Computed values

## N at the coincidence interface of Ir(111) with β-Si3N4(0001), one solute atom per 1.60 nm², matched at 25:3 surface cells, rotated by 30°, Si3N4 strained by 3.2% and 3.2%
DFT (r2SCAN) results
remark: not checked against measurements; an idealized interface, with no sites tried inside the Si3N4
solute binding energy at the most stable site relative to an interstitial site in bulk Ir, negative if bound: -2.42 eV

## N at the Σ9 (221)[1-10] symmetric tilt grain boundary in fcc Ir, most stable interstitial site, one solute atom per 0.89 nm²
DFT (r2SCAN) results
remark: this method missed its lab check
segregation energy with respect to the interstitial solute in bulk Ir (negative if bound): -1.14 eV

## C at the Ir(111)/TaN(0001) coincidence interface with Ta-terminated WC-type TaN, one impurity atom per 1.02 nm², near-coincidence match of 16:13 surface cells, in-plane rotation 13.9°, misfit accommodated by straining TaN 2.7% and 2.7%
DFT (PBEsol) results
remark: not checked against measurements; an idealized interface, with no sites tried inside the TaN
solute binding energy at the most stable site relative to an interstitial site in bulk Ir, negative if bound: -2.10 eV